Simulation summary

Task: estimate the r²SCAN+rVV10 result for CNbSe2V (space group P3m1, no. 156).
Answer: E_form -0.82 eV per atom